GaAl2BN4 [I-4]; PET-OMat-S (machine-learned potential); frequency of the lowest Γ-point optical mode (negative values denote imaginary frequencies): 273.9 cm^-1
antiperovskite InNi3N; HSE06; frequency of the lowest Γ-point optical mode (negative values denote imaginary frequencies): 152.7 cm^-1
Ga4AlP2As3 [R3m]; GFN1-xTB (tight binding); frequency of the lowest Γ-point optical mode (negative values denote imaginary frequencies): 39.09 cm^-1
IrPTe [Pmn21]; PBEsol; frequency of the lowest Γ-point optical mode (negative values denote imaginary frequencies): 100.7 cm^-1
Mg6GeO8 [Fm-3m]; PET-OMat-S (machine-learned potential); frequency of the lowest Γ-point optical mode (negative values denote imaginary frequencies): 196.8 cm^-1; direction-averaged lattice contribution to the thermal conductivity at 300 K: 11.80 W/mK; direction-averaged lattice contribution to the thermal conductivity at 300 K with every element isotopically pure: 12.08 W/mK
GeSeTe [C2/m]; rVV10; frequency of the lowest Γ-point optical mode (negative values denote imaginary frequencies): 48.28 cm^-1
CdAg2GeS3Se [Cm]; r2SCAN; frequency of the lowest Γ-point optical mode (negative values denote imaginary frequencies): 32.05 cm^-1
Al3AgTi2 [R-3m]; r2SCAN; frequency of the lowest Γ-point optical mode (negative values denote imaginary frequencies): 102.0 cm^-1